[LAK on r²SCAN geometries] a-InZnO (In:Zn = 1:1), O atom (bonded to 3 In and 1 Zn; to 4 In and 1 Zn without the defect; 3.30 Å from the defect) at an O vacancy (charge 0; the missing O was bonded to 3 In; nearest metals In at 2.0 Å, In at 2.3 Å, In at 2.6 Å, Zn at 3.2 Å and Zn at 3.3 Å) (remark: such values missed their lab check; a learned potential made the glass; it may ionize in a larger cell): C_Q(¹⁷O) = -2.22 MHz
[r²SCAN+rVV10] Mg,Ta-codoped polar orthorhombic Hf0.5Zr0.5O2 (Pca2₁) with 3.12% Mg and 6.25% Ta on the cation sites, zero stress, single Zr15Hf14Ta2MgO64 SQS, homogeneous polarization switching via the tetragonal phase (remark: not checked against measurements): ferroelectric switching barrier = 58.4 meV per formula unit, energy difference between the reversed and initial states at fixed dopant positions = -1.1 meV per formula unit, Psp (half the switching charge along c) = 53.7 μC/cm²
[LAK ΔSCF on r²SCAN geometries] a-InGaO (In:Ga = 1:5), O atom (of those within 4 Å) whose 1s level changes most at an O vacancy (charge +2) (remark: not checked against measurements; a learned potential made the glass; without the cell's charged background, about 0.2 eV higher per unit of positive charge; some sites aren't minima in HSE06; most sites include a lasting rearrangement of the glass): chemical shift of the O 1s binding energy with respect to its average in the defect-free film, averaged over the 6 O atoms bound to 1 In and 2 Ga = 0.27 eV
[r²SCAN+rVV10] vitreous GeO2, reaction Ge-O + HCl → Ge-Cl + H-O of one molecule with one Ge-O bond, empty glass, r(Ge–O) = 1.74 Å, one bond chosen for a low product energy, attacked GeO_4, leaving OGe_2, angle to the bond 136° (remark: a learned potential made the glass): attacked-Ge Bader charge = 2.50 e, net Bader charge on the departing O = -1.25 e
[r²SCAN+rVV10 on r²SCAN geometries] Mg (space group P63/mmc), cleavage fracture on (11-20) planes, stepped cut, 5.14 × 10.99 Å cell (remark: not checked against measurements): relaxed W_sep (two-surface total, lowest-energy r2SCAN geometry found) = 1.796 J/m²
[DD-PBE0 on HSE06 geometries] baddeleyite (ZrO2), point defect Se_{O}, +1 charge state, spin-1/2, at the O site with 3 Zr neighbors at an average distance of 2.09 Å, near-C1 symmetry (remark: this charge is never the stable one): total spin population on the O atoms = 0.42 electrons, total spin population on the Se atoms = 0.53 electrons, total spin population on the Zr atoms = 0.05 electrons
[r²SCAN+rVV10] F/Si(110) at a coverage of one F on every top-layer Si atom, etch step F2(g) → F (on the site's own Si and its neighbour Si) + F (on the site's own Si), with the surface's Si-Si parted (the first reaction of F2 near the Si-Si back bond of (*Si)(*SiF)SiF2; once the site has reacted with 1 F2), 1.25 nm² slab model (remark: this method missed its lab check on barriers; another bond may react more easily): activation barrier relative to the adsorbed reactants = 0.05 eV, transition-state energy minus the sum of the isolated reactant energies = -0.12 eV, reverse barrier height = 7.08 eV, overall reaction barrier, taken as the greatest climb from any state to one after it = 0.05 eV
[RPBE on r²SCAN geometries] Ti3SiC2 (space group P63/mmc), Zr migration by the vacancy mechanism, on Si's site, paired with a vacancy of Si (remark: not checked against measurements; activation energies built on it missed their lab check): migration barrier within the (001) plane = 0.98 eV, highest saddle-point energy for solute jumps, relative to the most stable solute–vacancy pair = 0.98 eV
[DD-r²SCAN] α-quartz SiO2 (space group P3221), Al on Si's site next to N on O's site, in its lowest form at each charge (remark: the pair may not be bound; not checked against measurements): relaxation volume for q = -1, EF at the VBM = 12.6 Å3, defect relaxation volume in charge state -1 at EF = E_CBM = -8.1 Å3
[rev-vdW-DF2] SiH3SiH2 adsorbed on Si-terminated Mo3Si(110) precovered with 17.7 F per nm², lateral cell area: 1.35 nm² (remark: the surface itself rearranges; the layer rearranges into a higher form than its reference, and a lower one may exist; an adsorbed state may be short-lived): net charge of the adsorbed species by Bader analysis = 0.39 e, adsorbate-induced work function change = -0.25 eV, highest adsorbate normal-mode frequency (harmonic approximation) = 2212 cm⁻¹
[r²SCAN molecular dynamics] 4H-SiC(0001) with one H on each top Si atom, recoil ejection of SiH from the surface, one run with SiH recoiling as a unit at an initial 13.21 eV along the outward normal, bound to the surface by 3 Si–C bonds, its Si starting 1.49 Å below the uppermost atom, 0.98 nm² supercell at 0 K: maximum slab-atom displacement d_max as the SiH clears the surface = 0.33 angstrom
[rev-vdW-DF2] Si3H8 adsorbed on the CH3O-precovered Si-terminated NbSi2(10-12) surface (7.8 CH3O/nm²), lateral cell area: 1.53 nm² (remark: this method missed its lab check on clean surfaces; the surface itself rearranges; an adsorbed state may be short-lived; it may split as it lands): energy of adsorption (negative = exothermic) = -0.36 eV
[rev-vdW-DF2] clean iridium (111) surface, ordered monolayer of the phosphonic acid C18H39O3P (R-PO(OH)2 → RPO3H* + ½ H2, R = octadecyl), packing density 4.49 molecules/nm², 2 per supercell (remark: this kind of calculation missed its lab check; such changes were mostly too negative; a proton has passed between the heads, so the equation gives their average form): ΔΦ = -2.44 eV
[LAK with a full core hole on r²SCAN geometries] amorphous 3:2:1 indium-gallium-zinc oxide, O atom (neighbours Ga at 1.93 Å (which has 5 O), Ga at 1.95 Å (5 O), In at 2.27 Å (6 O), In at 2.47 Å (6 O)), quenched structure 7, no defects, broadening of 1 eV, energy axis shifted so the ZnO peak matches experiment (remark: not checked against measurements; a learned potential made the glass): oxygen K-edge photoabsorption cross section at peak 1 of 3 = 1.05 Mb, O K-edge XAS peak cross-section (peak 2 of 3) = 0.68 Mb, O K-edge XANES intensity at the top of peak 3 of 3 (as a cross section) = 0.87 Mb
[DD-PBE0 on HSE06 geometries] ferroelectric orthorhombic HfO2, Zr_{Hf}–C_{O} center, charge +1, spin 1/2, on the O site with 4 Hf at a mean 2.18 Å, about C1 symmetry, nucleus: Hf with 7 O at 2.03 to 2.25 Å, 4.51 Å from the atom with the most spin (remark: the electron may be partly the host's own; the isotropic part lacks core polarization): ¹⁷⁷Hf Fermi contact hyperfine interaction = 12.3 MHz, ¹⁷⁷Hf anisotropic hyperfine parameter b (A∥ = a + 2b) = 1.03 MHz
[TASK on r²SCAN+rVV10 geometries] 2H-MoS2 (P63/mmc) substitutionally doped with silicon to 7.7×10²⁰ cm⁻³ (2.08% of the sulfur sites), non-SOC calculation, bulk layered phase, ordered array of charge-neutral dopants, undoped lattice constants from r2SCAN+rVV10 (remark: not checked against measurements): band velocity ratio to the undoped crystal, valence band, unfolded from the dopant superlattice, at the one-hole-per-dopant level = 0.75, unfolded valence-band spectral weight retained at the filling level for one hole per dopant atom = 66 %, Si share of the valence band at the Fermi level for one hole per dopant = 3.6 %, undoped valence-band weight on the to-be-substituted atom at EF for a hole density equal to the dopant density = 0.7 %